Computed values

[HSE06 hybrid DFT] wurtzite AlN (P63mc), Y-N pair (Y_Al–N_i), charge 0, spin 1/2, about Cs symmetry, nucleus: N with 4 Al at 1.88 to 1.91 Å, 2.79 Å from the atom with the most spin, mean of 2 alike: isotropic ¹⁴N hyperfine coupling a = 5.59 MHz, axial ¹⁴N hyperfine coupling b (A∥ = a + 2b) = 1.54 MHz, quadrupole coupling eQVzz/h of ¹⁴N = 0.42 MHz, field-gradient asymmetry η = 0.70, net spin on the atom (in its Voronoi cell) = 0.027 electrons, net s spin on the atom (in its PAW sphere) = 0.002 electrons
[rev-vdW-DF2] solid-phase Ti(C12H23P)2Cl4 (with C12H23P given by the SMILES C1CCC(PC2CCCCC2)CC1), crystalline molecular solid, P21/c symmetry, primitive-cell Z = 2 (remark: this method missed its lab check on differences between like compounds; probably too high, as the crystal has no thermal expansion or disorder): sublimation entropy at 298 K and 1 bar = 300 J/(mol K)
[r²SCAN on r²SCAN+rVV10 geometries] (101) surface of α-cristobalite SiO2 bearing 2.4 trimethylsiloxy and 2.4 OH groups per square nanometer, O atom (in COS; bonded to C, and to Si of the surface; accepting an H bond from O) of reacted COS (turned into C2H3OS (with CH3 from the slab, on Si)), θ = 0.61 nm⁻² (remark: one of several forms of this termination; other products may be lower): Bader charge of O (ground state) = -1.38 e, Bader charge of O (with the core hole, counting its charge) = -0.81 e, adsorbate's gain of Bader electrons with the core hole (which overstates the charge transfer) = 0.33
[r2SCAN meta-GGA] hexagonal GaN, Sc-F pair (Sc_Ga–F_i), lowest-energy structure taken separately for each charge (remark: not checked against measurements): lowest principal value of the elastic dipole (positive if it expands the crystal) (charge -1, Fermi level at the valence band top) = 15.9 eV, middle principal value of the elastic dipole (positive if it expands the crystal) (charge -1, Fermi level at the valence band top) = 16.7 eV, highest principal value of the elastic dipole (positive if it expands the crystal) (charge -1, Fermi level at the valence band top) = 16.8 eV
[r²SCAN with HSE06 band edges] Si2CN4 (Aea2), C-site W, μ_W = -1.76 eV and μ_C = 0 eV, referenced to the elements (remark: the host itself is unstable; the chemical potentials are unsure; not converged with the cell's size; not checked against measurements): formation energy with Fermi level at valence band top (charge +2) = 0.67 eV, formation energy with Fermi level at valence band top (charge +1) = 2.55 eV, formation energy with Fermi level at valence band top (charge 0) = 4.92 eV, formation energy with Fermi level at valence band top (charge -1) = 7.93 eV, formation energy with Fermi level at valence band top (charge -2) = 11.79 eV, formation energy with Fermi level in mid gap = 4.92 eV
[HSE06 hybrid DFT] α-Al2O3 (R-3c), Al-site Au, charge -1, spin 1/2, about C1 symmetry, nucleus: Al with 6 O at 1.84 to 2.01 Å, 2.86 Å from the atom with the most spin: quadrupole coupling eQVzz/h of ²⁷Al = 1.82 MHz, field-gradient asymmetry η = 0.83, net spin on the atom (in its Voronoi cell) = -0.002 electrons, net s spin on the atom (in its PAW sphere) = -0.001 electrons, net p spin on the atom (in its PAW sphere) = -0.001 electrons, net d spin on the atom (in its PAW sphere) = -0.001 electrons
[r²SCAN on HSE06 geometries] monoclinic ZrO2, Nb-vacancy pair (Nb_Zr–Vac_O), charge 0, spin 1/2, on the O site with 4 Zr at a mean 2.21 Å, about C1 symmetry, nucleus: Nb with 6 O at 2.04 to 2.26 Å, part of the defect and with the most spin: net spin on the atom (in its Voronoi cell) = 0.740 electrons
[LAK on r²SCAN geometries] amorphous oxide of Ga and Zn in the atomic ratio 1:5, Zn atom (bonded to 4 O; 3.20 Å from the defect) at interstitial H (charge -1; as H on metal; nearest metals Zn at 1.7 Å, Zn at 1.8 Å, Zn at 2.9 Å, Zn at 3.0 Å and Ga at 3.1 Å) (remark: such values missed their lab check; a learned potential made the glass; usually not the lowest form at this charge): quadrupole coupling C_Q of ⁶⁷Zn = -27.4 MHz